When the aqueous cleavage of the Si-O bond of Si(OH)2-O in the ring Si(OH)2O(SiH2O)4 (a cluster model of SiO2) by HF with H3PO4 (3 additional explicit water molecules, 1 M preassociated etchant, associative pathway) is calculated with ωB97M-V/SMD//B3LYP-D4 (remark: this method missed its lab check), the reactant-complex free energy at 25 °C, referenced to the free reactants is 9.9 kJ/mol, the G(TS1) − G(separated reactants) for Si–F bond formation with H transfer at 25 °C is 44.4 kJ/mol, the Gibbs energy change from the separated reactants to the first intermediate (adduct) at 25 °C is 28.8 kJ/mol, the free energy of intermediate 2 (an adduct) with respect to the isolated reactants at 25 °C is 28.7 kJ/mol, the Gibbs free energy change from the isolated reactants to transition state 3 (silicon–oxygen bond scission) at 25 °C is 31.7 kJ/mol and the relative Gibbs energy of the post-reaction complex (25 °C, separated reactants as zero) is 10.6 kJ/mol.
We ran ωB97M-V/C-PCM//B3LYP-D4 on the aqueous cleavage of the Si-Cl bond of Si(SiH3)3-Cl (a cluster model of silicon after a halogen's etch) by HF2⁻ (6 further explicit waters, etchant at 1 mol/L, associative path) (remark: this method missed its lab check) and found that its reactant-complex free energy at 25 °C, referenced to the free reactants is 22.2 kJ/mol, its Gibbs free energy change for forming the intermediate adduct from the separated reactants at 25 °C is -5.7 kJ/mol and its relative Gibbs energy of the post-reaction complex (25 °C, separated reactants as zero) is -23.0 kJ/mol.
We ran PBE0-D3(BJ)/SMD//B3LYP-D4 on the aqueous Ge(SiH3)3-SiH3 + HF + H3O⁺ reaction (Ge–Si cleavage, SiGe cluster model) (3 more waters included explicitly, 1 mol dm⁻³ etchant with its components already associated, proceeds directly with no adduct) (remark: this method missed its lab check) and found that its reactant-complex free energy at 25 °C, referenced to the free reactants is 32.0 kJ/mol, its ΔG(TS) vs. isolated reactants at 25 °C (Ge–F formation, Ge–Si scission, 3 H transfers) is 201.2 kJ/mol and its relative Gibbs energy of the post-reaction complex (25 °C, separated reactants as zero) is 53.7 kJ/mol.
We ran ωB97M-V/C-PCM//B3LYP-D4 on the cleavage of the Zn–O bond of the Zn(OH)(H2O)2–OGa(OH)2(H2O) cluster by H3PO4 in aqueous solution (model of In, Ga, Zn or Sn oxide, e.g. IGZO or ITO) (with 3 extra explicit water molecules and 1 M etchant, route where the new group first attaches to the metal) (remark: this method missed its lab check; includes the metal's uptake of water; the metal may hold too few waters; forms with a further bridge, which can be much lower, were left out) and found that its reactant-complex free energy at 25 °C, referenced to the free reactants is -61.8 kJ/mol, its G(TS1) − G(separated reactants) for Zn–O formation at 25 °C is -53.5 kJ/mol, its ΔG of the intermediate vs. separated reactants (bond intact, new ligand other than H2O on the metal, 25 °C) is -87.1 kJ/mol and its relative Gibbs energy of the post-reaction complex (25 °C, separated reactants as zero) is -76.9 kJ/mol.
We ran r²SCAN-D4/SMD//B3LYP-D4 on the aqueous cleavage of the Ge-O bond of Ge(GeH3)(OH)2-OGeH3 (a cluster model of germanium's native oxide) by acid hydrolysis with H3O⁺ (3 additional explicit water molecules, 1 M etchant, associative mechanism) (remark: this method missed its lab check; probably too high, as the hydronium must stay beside the bond) and found that its reactant-complex free energy at 25 °C, referenced to the free reactants is 9.8 kJ/mol, its G(TS1) − G(separated reactants) for Ge–O bond formation with H transfer at 25 °C is 34.1 kJ/mol, its Gibbs free energy change for forming the intermediate adduct from the separated reactants at 25 °C is 38.8 kJ/mol, its ΔG(separated reactants → TS2) for Ge–O bond cleavage with transfer of hydrogen at 25 °C is 36.8 kJ/mol and its relative Gibbs energy of the post-reaction complex (25 °C, separated reactants as zero) is 24.5 kJ/mol.
We ran ωB97M-V/C-PCM//B3LYP-D4 on the aqueous oxidation of the Ge-Ge bond of GeH(GeH3)(OH)-GeH3 (a cluster model of germanium) by H2O2 with HCl (3 further explicit waters, etchant at 1 mol/L, its parts already together, multistep oxidation) (remark: this method missed its lab check) and found that its reactant-complex free energy at 25 °C, referenced to the free reactants is 18.3 kJ/mol, its Gibbs energy change from the separated reactants to the first intermediate (adduct) at 25 °C is 5.8 kJ/mol, its free energy of intermediate 2 (an adduct) with respect to the isolated reactants at 25 °C is 26.1 kJ/mol, its Gibbs energy of the third transition state relative to the separated reactants (2 Ge-O bonds form, Ge-Ge breaks, O-O breaks and H transfer, 25 °C) is 112.4 kJ/mol and its relative Gibbs energy of the post-reaction complex (25 °C, separated reactants as zero) is -359.4 kJ/mol.
When the rupture of the Si–N linkage of Si(NHSiH3)(OH)2-NHSiH3, a molecular model of silicon nitride, by HF together with HCl in aqueous medium (3 additional explicit water molecules, 1 M preassociated etchant, associative pathway) is calculated with PBE0-D3(BJ)/SMD//B3LYP-D4 (remark: this method missed its lab check), the reactant-complex free energy at 25 °C, referenced to the free reactants is -3.1 kJ/mol, the relative Gibbs free energy of TS1 (Si-F bond forming and 3 H transfers, 25 °C, separated reactants set to zero) is 28.4 kJ/mol, the Gibbs free energy change for forming the intermediate adduct from the separated reactants at 25 °C is -18.2 kJ/mol, the ΔG of TS2 vs. separated reactants (Si–N cleavage, 25 °C) is -5.3 kJ/mol and the relative Gibbs energy of the post-reaction complex (25 °C, separated reactants as zero) is -68.4 kJ/mol.
When the aqueous oxidation of the Si-Si bond of Si(SiH3)3-SiH3 (a cluster model of silicon) by H2O2 with HF (3 further explicit waters, etchant at 1 mol/L, its parts already together, multistep oxidation) is calculated with LC-ωPBE-D3(BJ)/SMD//B3LYP-D4 (remark: this method missed its lab check), the reactant-complex free energy at 25 °C, referenced to the free reactants is 26.0 kJ/mol, the relative Gibbs free energy of TS1 (Si-F bond forming and 2 H transfers, 25 °C, separated reactants set to zero) is 78.2 kJ/mol, the free energy ΔG of the first reaction intermediate (scissile bond intact) relative to the separate reactants at 25 °C is 79.8 kJ/mol, the ΔG‡ of TS2 (Si–Si scission, 25 °C) measured from the separated reactants is 100.7 kJ/mol, the second-intermediate free energy ΔG measured from the separate reactants at 25 °C (bond ruptured, nothing bound in its place) is 89.7 kJ/mol and the Gibbs energy of the third transition state relative to the separated reactants (Si-O forms, O-O breaks and H transfer, 25 °C) is 149.3 kJ/mol.